With DFT-r2SCAN, we obtain for TiZrS₄ [P2/m, #10] an electronic permittivity of 10.21, a lowest optical vibration at Γ of -20 cm⁻¹ and a highest vibration at Γ, with the longitudinal shift of 367 cm⁻¹.
Calculations on Rb2KSc(BO3)2 [P-3m1] with DFT-HSE06 yield an electronic permittivity of 2.81, a lowest optical vibration at Γ of 74 cm⁻¹ and a highest vibration at Γ, with the longitudinal shift of 1329 cm⁻¹.
Calculations on K₂TeSe₂ [Immm, #71] with DFT-r2SCAN yield an electronic permittivity of 7.36.
With DFT-r2SCAN, we obtain for ZnPb₂TeO₆ [Fm-3m, #225] an electronic permittivity of 5.50, a lowest optical vibration at Γ of -128 cm⁻¹ and a highest vibration at Γ, with the longitudinal shift of 743 cm⁻¹.